Computed values

Formula & Symmetry & Functional & Result \\
\hline
Ca2Rh5Ga2Si & P4/mbm & r2SCAN meta-GGA & ħω_p 2.68 eV; root-mean-square Fermi velocity 4.12 ×10⁵ m/s; interconnect figure of merit ρλ 30.9 ×10⁻¹⁶ Ω m²; smallest intraband plasma frequency 2.48 eV; ω$_p$,max 2.78 eV; ρ × λ (best axis) 29.2 ×10⁻¹⁶ Ω m² \\
BaAg2In2 & I4/mmm & r2SCAN meta-GGA & average Bader charge of Ba 1.30 e; average Bader charge of Ag -0.66 e; average Bader charge of In 0.01 e \\